According to r2SCAN on a learned potential's paths, vacancy-mediated Ag self-diffusion in epsilon-SnAg3 (Pmmn, orthorhombic) (path: the easiest that leads in all three directions) has an energy barrier for 3D migration of 0.55 eV. According to r2SCAN on a learned potential's paths, vacancy-mediated N self-diffusion in TaZrN (P4/nmm, tetragonal) (path: the easiest that leads in all three directions) has an energy barrier for 3D migration of 3.79 eV. At the r2SCAN on a learned potential's paths level, Ge_i diffusion in FeB-type zirconium monogermanide (path: the easiest that leads in all three directions) shows an energy barrier for 3D migration of 1.42 eV. According to r2SCAN on a learned potential's paths, vacancy-mediated S self-diffusion in Sn2MnS4 (Imma, orthorhombic) (path: the easiest that leads in all three directions) has an energy barrier for 3D migration of 0.45 eV. At the r2SCAN on a learned potential's paths level, vacancy-mediated O self-diffusion in M-type gadolinium tantalate (C2/c, monoclinic) (ion charge: -2, path: the easiest that leads in all three directions) shows an energy barrier for 3D migration of 1.03 eV. According to r2SCAN+U on a learned potential's paths, vacancy-mediated Ca self-diffusion in MnCa2SbO6 (P2_1/m, monoclinic) (ion charge: 2, path: the easiest that leads in all three directions) has an energy barrier for 3D migration of 3.49 eV. According to r2SCAN+rVV10 on a learned potential's paths, Cu_i diffusion in CuLa3SiSe7 (P6_3, hexagonal) (ion charge: 1, path: the easiest that leads in all three directions) has an energy barrier for 3D migration of 0.37 eV. At the r2SCAN on a learned potential's paths level, vacancy-mediated O self-diffusion in orthorhombic CuSrO2 (ion charge: -2, path: the easiest that leads in all three directions) shows an energy barrier for 3D migration of 3.46 eV. According to r2SCAN on a learned potential's paths, In migration by the interstitial mechanism in CuAu-ordered InGaP2 (P-4m2) (charge: 3, path: the easiest that leads in all three directions) has an energy barrier for 3D migration of 0.95 eV. At the r2SCAN on a learned potential's paths level, S_i diffusion in Sc3AsS2 (P-3m1, trigonal) (path: the easiest that leads in all three directions) shows an energy barrier for 3D migration of 0.95 eV. At the r2SCAN on a learned potential's paths level, vacancy-mediated Na self-diffusion in Na2CuN4O12 (P2_1/c, monoclinic) (ion charge: 1, path: the easiest that leads in all three directions) shows an energy barrier for 3D migration of 0.61 eV. At the r2SCAN on a learned potential's paths level, Mg migration by the interstitial mechanism in CaMg2 (P63/mmc) (path: the easiest that leads in all three directions) shows an energy barrier for 3D migration of 0.17 eV. According to r2SCAN+rVV10 on a learned potential's paths, vacancy-mediated Li self-diffusion in SnLi2Se3 (Cc, monoclinic) (ion charge: 1, path: the easiest that leads in all three directions) has an energy barrier for 3D migration of 0.46 eV. At the r2SCAN+rVV10 on a learned potential's paths level, Cd_i diffusion in chalcopyrite cadmium tin phosphide (I-42d, tetragonal) (ion charge: 2, path: the easiest that leads in all three directions) shows an energy barrier for 3D migration of 0.47 eV. According to r2SCAN on a learned potential's paths, vacancy-mediated Li self-diffusion in ordered LiTa0.75Nb0.25O3 (R3, rhombohedral) (ion charge: 1, path: the easiest that leads in all three directions) has an energy barrier for 3D migration of 1.38 eV. At the r2SCAN on a learned potential's paths level, Si migration by the interstitial mechanism in Ti4GeSi7 (P-1) (path: the easiest that leads in all three directions) shows an energy barrier for 3D migration of 2.54 eV. At the r2SCAN on a learned potential's paths level, Ru_i diffusion in GaRu5Nb2B2 (P4/mbm, tetragonal) (path: the easiest that leads in all three directions) shows an energy barrier for 3D migration of 1.66 eV. At the r2SCAN on a learned potential's paths level, O migration by the vacancy mechanism in Ta2O5 (C2/m) (charge: -2, path: the easiest that leads in all three directions) shows an energy barrier for 3D migration of 2.15 eV. According to r2SCAN on a learned potential's paths, Ca_i diffusion in powellite (calcium molybdate) (ion charge: 2, path: the easiest that leads in all three directions) has an energy barrier for 3D migration of 1.96 eV. According to r2SCAN+rVV10 on a learned potential's paths, vacancy-mediated Mg self-diffusion in B4 magnesium selenide (ion charge: 2, path: the easiest that leads in all three directions) has an energy barrier for 3D migration of 1.04 eV. At the r2SCAN on a learned potential's paths level, vacancy-mediated Li self-diffusion in ordered LiTa0.25Nb0.75O3 (R3, rhombohedral) (ion charge: 1, path: the easiest that leads in all three directions) shows an energy barrier for 3D migration of 1.37 eV. At the r2SCAN on a learned potential's paths level, vacancy-mediated O self-diffusion in ordered Hf0.75Zr0.25O2 (P-1, triclinic) (ion charge: -2, path: the easiest that leads in all three directions) shows an energy barrier for 3D migration of 0.97 eV. According to r2SCAN on a learned potential's paths, V migration by the vacancy mechanism in A15 V3Au (Pm-3n) (path: the easiest that leads in all three directions) has an energy barrier for 3D migration of 2.01 eV. At the r2SCAN on a learned potential's paths level, vacancy-mediated Ge self-diffusion in vanadium digermanide (P6_222, hexagonal) (path: the easiest that leads in all three directions) shows an energy barrier for 3D migration of 0.41 eV. According to r2SCAN on a learned potential's paths, Zn_i diffusion in wurtzite zinc oxide (P6_3mc, hexagonal) (ion charge: 2, path: the easiest that leads in all three directions) has an energy barrier for 3D migration of 0.41 eV. According to r2SCAN+U on a learned potential's paths, Sr_i diffusion in V4SrO9 (P4/n, tetragonal) (ion charge: 2, path: the easiest that leads in all three directions) has an energy barrier for 3D migration of 5.58 eV. According to r2SCAN+U on a learned potential's paths, vacancy-mediated O self-diffusion in rutile molybdenum dioxide (P4_2/mnm, tetragonal) (path: the easiest that leads in all three directions) has an energy barrier for 3D migration of 1.18 eV. At the r2SCAN on a learned potential's paths level, vacancy-mediated F self-diffusion in Sr3LaC2N4F5 (Cm, monoclinic) (ion charge: -1, path: the easiest that leads in all three directions) shows an energy barrier for 3D migration of 2.32 eV. At the r2SCAN+rVV10 on a learned potential's paths level, vacancy-mediated Cu self-diffusion in CuDyBaTe3 (Cmcm, orthorhombic) (ion charge: 1, path: the easiest that leads in all three directions) shows an energy barrier for 3D migration of 1.89 eV. According to r2SCAN+U on a learned potential's paths, Ba migration by the vacancy mechanism in Ba2V3O9 (P21) (charge: 2, path: the easiest that leads in all three directions) has an energy barrier for 3D migration of 2.84 eV. According to r2SCAN on a learned potential's paths, vacancy-mediated O self-diffusion in ZrPdSr2O6 (P2_1/c, monoclinic) (ion charge: -2, path: the easiest that leads in all three directions) has an energy barrier for 3D migration of 1.08 eV. At the r2SCAN on a learned potential's paths level, Mo_i diffusion in Mo5As4 (I4/m, tetragonal) (path: the easiest that leads in all three directions) shows an energy barrier for 3D migration of 3.77 eV.